crystal	symmetry	system	theory	remark	conduction-band effective mass [m₀]	observed
Al3InN4	Pm-3m	-2% uniaxial strain along [110]	SCAN	-	0.36	-
HfSiO4	F-43m	-	GGA-PBE	-	0.65	-
SiGeO4	P21/c	+2.25% biaxial strain in the (001) plane, other dimensions held	GGA-PBE	-	0.30	-
Al₂MgO₆Sn	No. 155	-	GGA-PBEsol	-	0.31	-
Ge₃NaP₃	No. 26	-	GGA-PBE	-	0.42	-
Mg7ZnO8	P2/m	+1.2% shear strain between [100] and [010]	r²SCAN	-	0.38	-
AsIn₇P₆	No. 8	-	r2SCAN+D3(BJ)-ATM	-	0.07	-
AgCrS₂	No. 166	-	GGA-PBEsol	-	0.53	-
Ba₂NbO₆Sc	No. 123	+4.5% (001) biaxial strain	GGA-PBE	doubtful	0.50	-
Cl₆SnZn	-	2D sheet, lattice fixed to that of ZnGeCl₆	r²SCAN	doubtful	1.81	-
Na₄S₄Sn	No. 114	uniaxially strained by +1% along [110]	r²SCAN	-	0.36	-
delta-GaSe	-	uniaxially strained by +1% along [11-20]	rev-vdW-DF2	-	0.09	unstrained GaSe (phase not stated): electron mass = 0.3 m_e (along c, direct-gap conduction band minimum)
Br₄Si	No. 14	uniaxially strained by -1.5% along [001]	rev-vdW-DF2	-	0.61	-
chromatite (CaCrO₄)	-	-0.75% (001) biaxial strain	revPBE	-	1.47	-
BiLaO₆Sc₂	No. 164	-	GGA-PBE	-	0.53	-
NbO₅Ta	No. 6	-2% (001) biaxial strain	r²SCAN	-	0.77	-
Al₂InO₆Sc	No. 146	uniaxially strained by -1.5% along [0001]	GGA-PBE	-	0.41	-
GeO₆Si₂	No. 21	-	GGA-PBEsol	-	0.54	-
Cd2HfGeO6	R3	-	GGA-PBE	-	0.27	-
berlinite AlO₄P	No. 152	-	r²SCAN	-	0.51	-
AsI3	R-3	at 0.5 GPa	PBEsol+D3	-	0.51	-
Ge2HfZrO6	R3m	at 6 GPa	GGA-PBE	-	0.67	-
monoclinic Li₂O₃Zr	-	-	RPBE	-	0.79	-
F₄PbSr	No. 129	-	r2SCAN+D3(BJ)	-	0.63	-